DFT results

Calculations on NaDyS2 (R-3m) (at 300 K) with r2SCAN yield a median velocity of phonons carrying heat along the best-conducting direction of 1.7 km/s and a median relaxation time τ of the heat carriers in the direction of maximum thermal conductivity of 8.2 ps. Calculations on Gd2S3-type scandium oxide (at 300 K) with r2SCAN yield a κ-weighted median phonon group velocity for transport along the least conductive direction of 2.4 km/s and a median τ of heat-carrying phonons along the direction of lowest κ of 1.2 ps. With r2SCAN, we obtain for La2MnAgAs2O2 (No. 115) (at 300 K) a κ-weighted median phonon group velocity for transport along the least conductive direction of 1.9 km/s and a median τ of heat-carrying phonons along the direction of lowest κ of 35 ps. With r2SCAN+rVV10, we obtain for tungsten ditelluride (No. 187) (at 600 K) a median velocity of phonons carrying heat along the best-conducting direction of 1.8 km/s and a median relaxation time τ of the heat carriers in the direction of maximum thermal conductivity of 28 ps.